First-principles data

Within harmonic transition-state theory on optB88-vdW//rev-vdW-DF2, the reaction (CH3)3CNH2* → CH3C(CH2)(CH3)NH2* + H* on Ru(0001) precovered with 2.9 CH2CHCH2 per nm² (1.02 nm² cell) (remark: the same calculation in rev-vdW-DF2 missed its lab check on clean surfaces' barriers; may be too fast, as any rise to the separated fragments isn't counted) is found to have a log10 of the forward rate constant in s⁻¹ (200 °C) of 4.5, a log10 of the forward rate constant in s⁻¹ (300 °C) of 5.8 and a log10 of the forward rate constant in s⁻¹ (400 °C) of 6.8. ring cleavage of surface-bound cyclo[C(CH)CHCHCHCH] to give the open-chain species CHCHCHCHCCH* on Ir(100) was studied in harmonic transition-state theory on rev-vdW-DF2 (remark: this method missed its lab check on barriers), where its log10 of the forward rate constant in s⁻¹ (200 °C) equals 5.0, its log10 of the forward rate constant in s⁻¹ (300 °C) equals 6.4, its log10 of the forward rate constant in s⁻¹ (400 °C) equals 7.4 and its log10 of the backward rate constant in s⁻¹ (300 °C) equals 3.2. the reaction CH3CH2OH* → CH2CH2OH* + H* on Rh(111) precovered with 1.9 (MeCp) per nm² (1.57 nm² cell) was studied in harmonic transition-state theory on r2SCAN+rVV10//rev-vdW-DF2 (remark: the same calculation in rev-vdW-DF2 missed its lab check on clean surfaces' barriers; the slab's lower magnetic state isn't used), where its log10 of the forward rate constant in s⁻¹ (200 °C) equals 6.1, its log10 of the forward rate constant in s⁻¹ (300 °C) equals 7.2, its log10 of the forward rate constant in s⁻¹ (400 °C) equals 7.9 and its log10 of the backward rate constant in s⁻¹ (300 °C, per site at unit coverages) equals 6.5.